Task: estimate the PBEsol result for fluorine occupying interstitial sites at the (111) twin boundary of MnP-structured NiSi (segregant areal density 0.88 nm^-2) (remark: not checked against measurements).
Answer: segregation energy from the same sort of site in bulk NiSi (negative if bound) (most stable site) -1.85 eV